First-principles data

At the r2SCAN+D3(BJ) level, the (10-10) surface of wurtzite MgTe (P63mc) (8.0 Å film) shows an ionization potential (IP) of 6.12 eV.
Measurements on C (graphene, P6/mmm) find an ionisation energy of 4.6 eV (monolayer). According to LDA, a 2D form of graphite (C) (P6_3/mmc) (4-layer) has an ionization potential (IP) of 4.76 eV.
According to HSE06, a (001)-cut slab of Rb2CaH4 (around 15 angstroms thick, outermost hydrogen swapped out for fluorine) has an ionization potential (IP) of 4.44 eV.
According to HSE06, the (11-20) face of SnCSi (P3m1) (7.3 Å thick film) (remark: doubtful: the step to a band edge, which was taken from another method's bands, may not hold here) has an ionization potential (IP) of 5.04 eV.
According to r2SCAN+D3(BJ), a 2D form of In2SeS (Cm) (2-layer) has an ionization potential (IP) of 5.79 eV.
At the PBE level, the (10-10) face of Mg5ZnO6 (P31m) (9.9 Å thick film) shows an ionization potential (IP) of 5.55 eV.
According to PBEsol+D3(BJ)+SOC, a 2D form of BiSbSeTe2 (R3m) (2-layer) (remark: doubtful) has an ionization potential (IP) of 4.96 eV.
At the LDA level, the (1 1 0) face of chalcopyrite AgGaS2 (I-42d) (7.9 Å thick film) shows an ionization potential (IP) of 6.14 eV.
In the lab, SiO2 (amorphous) shows an ionisation energy of 9.4 eV. At the HSE06@PBE level, the (10-10) surface of α-quartz SiO2 (P3121) (11.6 Å film) shows an ionization potential (IP) of 8.79 eV.
According to PBEsol, the (11-20) face of CaCuP (P6_3/mmc) (8.0 Å thick film) has an ionization potential (IP) of 3.68 eV.
According to PBE+D3(BJ), a 2D form of Bi3AsSe6 (Cm) (2-layer) (remark: doubtful) has an ionization potential (IP) of 5.54 eV.
According to PBEsol, a 2D form of WMo2S6 (Cm) (2-layer) (remark: doubtful) has an ionization potential (IP) of 5.47 eV.
At the PBEsol level, the (11-20) face of CuPt-ordered InGaAs2 (R3m) (4.2 Å thick film) shows an ionization potential (IP) of 5.20 eV.
At the PW91 level, the (10-10) face of Li3Al2GaO6 (P31m) (13.9 Å thick film) shows an ionization potential (IP) of 5.89 eV.
At the HSE06 level, the (11-20) face of wurtzite BeTe (12.0 Å thick film) shows an ionization potential (IP) of 5.84 eV.
According to PBEsol, the (0001) surface of 4H-Ge (P63/mmc) (13.1 Å film, hydrogen-capped) has an ionization potential (IP) of 4.32 eV.
According to PBEsol, the (1 0 0) face of Mg5Zn2O7 (C2/m) (9.4 Å thick film) has an ionization potential (IP) of 4.68 eV.
At the HSE06@PBE level, the (100) surface of Ga2PAs (Pmn21) (7.9 Å film) shows an ionization potential (IP) of 5.55 eV.
At the PBEsol level, the (11-20) face of ScAlCTe (R3m) (3.8 Å thick film) shows an ionization potential (IP) of 5.12 eV.
At the LDA level, a 2D form of W2SSe3 (P2_1/m) (2-layer) shows an ionization potential (IP) of 5.50 eV.
According to WC, the (0 1 0) face of In2GaP3 (Imm2) (6.1 Å thick film) has an ionization potential (IP) of 5.05 eV.
At the rSCAN level, a (110)-cut slab of AlAs (around 12 angstroms thick, outermost arsenic swapped out for antimony) shows an ionization potential (IP) of 5.00 eV.
According to r2SCAN+rVV10, the (11-20) face of In2PSb (P3m1) (8.7 Å thick film) has an ionization potential (IP) of 5.17 eV.
According to PBE, a 2D form of ZrTiN2I2 (Pmm2) (number of layers: 1) (remark: doubtful) has an ionization potential (IP) of 5.49 eV.